We ran r²SCAN on triclinic Cd2Cu4S3Si2Te5 [P1] and found that its formation energy from the elements is -0.34 eV per atom.